Computed values

We ran the Bethe-Salpeter equation (on r2SCAN's bands) on TlAl16Sb15O48 in R3 (gap: HSE06) and found that its Eb^BSE (lowest singlet exciton) is 0.552 eV and its E(S1) − E(T1) is 447.9 meV.

We ran the Bethe-Salpeter equation (on r2SCAN's bands) on TiSiO4 in F-43m and found that its Eb^BSE (lowest singlet exciton) is 2.509 eV, its splitting between the lowest singlet and the lowest bright exciton is 187 meV, its E(first non-dark singlet) − E(S1) is 187 meV, its total oscillator strength of the lowest bright exciton is 3.12 per nm³, its oscillator strength of the first bright exciton along its strongest polarization direction is 3.1 per nm³ and its E(S1) − E(T1) is 256.5 meV.

When SrNb6O16 in Amm2 (gap: HSE06) is calculated with the Bethe-Salpeter equation (on r2SCAN's bands), the Eb^BSE (lowest singlet exciton) is 0.294 eV.

When K2(NO2)(NO3) in P1 (gap: G0W0) is calculated with the Bethe-Salpeter equation (on r2SCAN's bands), the Eb^BSE (lowest singlet exciton) is 4.424 eV, the E(first non-dark singlet) − E(S1) is 0.000 meV and the E(S1) − E(T1) is 1088.9 meV.

When wolframite InTaO4 in P2/c (gap: G0W0) is calculated with the Bethe-Salpeter equation (on r2SCAN's bands), the Eb^BSE (lowest singlet exciton) is 0.736 eV, the splitting between the lowest singlet and the lowest bright exciton is 100 meV, the E(first non-dark singlet) − E(S1) is 100 meV, the total oscillator strength of the lowest bright exciton is 0.17 per nm³, the oscillator strength of the first bright exciton along its strongest polarization direction is 0.5 per nm³ and the E(S1) − E(T1) is 131.5 meV.

When SrAl2S4 in Cccm (gap: HSE06) is calculated with the Bethe-Salpeter equation (on r2SCAN's bands), the Eb^BSE (lowest singlet exciton) is 0.389 eV, the splitting between the lowest singlet and the lowest bright exciton is 200 meV and the E(first non-dark singlet) − E(S1) is 141 meV.

We ran the Bethe-Salpeter equation (on r2SCAN's bands) on hexagonal YGaO3 in P6_3cm and found that its Eb^BSE (lowest singlet exciton) is 0.342 eV, its splitting between the lowest singlet and the lowest bright exciton is 128 meV, its E(first non-dark singlet) − E(S1) is 128 meV, its total oscillator strength of the lowest bright exciton is 0.48 per nm³, its oscillator strength of the first bright exciton along its strongest polarization direction is 1.4 per nm³ and its E(S1) − E(T1) is 68.1 meV.

When Li2CaSiO4 in I-42m (gap: G0W0) is calculated with the Bethe-Salpeter equation (on r2SCAN's bands), the Eb^BSE (lowest singlet exciton) is 1.127 eV, the splitting between the lowest singlet and the lowest bright exciton is 124 meV, the E(first non-dark singlet) − E(S1) is 124 meV, the total oscillator strength of the lowest bright exciton is 1.00 per nm³, the oscillator strength of the first bright exciton along its strongest polarization direction is 1.5 per nm³ and the E(S1) − E(T1) is 271.5 meV.

When In2TiO5 in Pnma (gap: HSE06) is calculated with the Bethe-Salpeter equation (on r2SCAN's bands), the Eb^BSE (lowest singlet exciton) is 0.175 eV, the splitting between the lowest singlet and the lowest bright exciton is 136 meV and the E(first non-dark singlet) − E(S1) is 0.000 meV.

We ran the Bethe-Salpeter equation (on r2SCAN's bands) on SnGe2O6 in C2/c (gap: HSE06) and found that its Eb^BSE (lowest singlet exciton) is 0.459 eV, its splitting between the lowest singlet and the lowest bright exciton is 136 meV, its E(first non-dark singlet) − E(S1) is 134 meV, its total oscillator strength of the lowest bright exciton is 0.27 per nm³ and its oscillator strength of the first bright exciton along its strongest polarization direction is 0.8 per nm³.

When SrBi2O6 in P-31m (gap: HSE06) is calculated with the Bethe-Salpeter equation (on r2SCAN's bands), the Eb^BSE (lowest singlet exciton) is 0.519 eV, the splitting between the lowest singlet and the lowest bright exciton is 71 meV, the E(first non-dark singlet) − E(S1) is 71 meV, the total oscillator strength of the lowest bright exciton is 0.83 per nm³, the oscillator strength of the first bright exciton along its strongest polarization direction is 1.2 per nm³ and the E(S1) − E(T1) is 260.5 meV.

When As16S17 in P1 is calculated with the Bethe-Salpeter equation (on r2SCAN's bands), the Eb^BSE (lowest singlet exciton) is 0.369 eV, the E(first non-dark singlet) − E(S1) is 0.000 meV and the E(S1) − E(T1) is 221.4 meV.

When Mg2P2Se6 in R-3 (gap: HSE06) is calculated with the Bethe-Salpeter equation (on r2SCAN's bands), the Eb^BSE (lowest singlet exciton) is 0.370 eV, the E(first non-dark singlet) − E(S1) is 288 meV and the E(S1) − E(T1) is 180.7 meV.

When Ti3SnO8 in P2 (gap: HSE06) is calculated with the Bethe-Salpeter equation (on r2SCAN's bands), the Eb^BSE (lowest singlet exciton) is 0.503 eV, the splitting between the lowest singlet and the lowest bright exciton is 0.000 meV, the E(first non-dark singlet) − E(S1) is 0.000 meV, the total oscillator strength of the lowest bright exciton is 1.41 per nm³, the oscillator strength of the first bright exciton along its strongest polarization direction is 4.2 per nm³ and the E(S1) − E(T1) is 48.8 meV.